First-principles data

LiMoPO (Pmma), +2.4% biaxial strain in the (100) plane, other dimensions held by revTPSS => density of states within about 0.2 eV of the Fermi level 0.632 states/eV per atom